[r2SCAN molecular dynamics] rearranged form of fluorinated monoclinic HfO2(-111), with F, then modified (O replaced by 2 F: 0.8 per nm²), recoil ejection of HfF3 from the surface, whole HfF3 group kicked along the outward surface normal, 3 Hf–F bonds to the surface, group's Hf atom 1.07 Å below the topmost atom, 1.31 nm² cell, 0 K (remark: not checked against measurements; it probably comes clear as an ion, and the cost of making it neutral is counted; may be off, as the trajectory didn't conserve energy well): outward kinetic energy left to the HfF3 once it has escaped (estimated after a recoil of 9.752 eV) = 0.43 eV